Computed values

r2SCAN meta-GGA gives Ag1 Sb2 Ti6 (space group P-62m) a phonon-limited in-plane resistivity ρab at 300 K of 265.4 uOhm cm, a c-axis electron-phonon resistivity at 300 K of 32.78 uOhm cm, a λ of 0.490 and a 300 K electron mean free path of 2.479 nm.
DFT (PBEsol) predicts that Rh2CoAl3 (space group P4/mmm) has a volume per atom of 12.5 Å^3/atom.